Computed values

* tetragonal Cd1 Mo1 O6 Te1 [P-42_1m]: r2SCAN0 calculated min. direct gap 5.59 eV; vs lab value: band gap 3.59 eV (tetragonal)
* Er3Al5O12 garnet: r2SCAN+D3 heat of formation -3.65 eV atom⁻¹